DFT-r2SCAN run on Y5RuAg4 (space group P4/mmm), (110) surface, 9.9 Å film finished: average nearest-neighbour interatomic distance = 2.948 Å, height difference between the highest and lowest nuclei in the film = 7.910 Å, smallest interatomic separation = 2.731 Å
DFT-r2SCAN run on ordered Hf0.5Zr1.5S3 (space group C2/m), (010) surface, 21.3 Å film finished: average nearest-neighbour interatomic distance = 2.520 Å, height difference between the highest and lowest nuclei in the film = 19.96 Å, smallest interatomic separation = 2.450 Å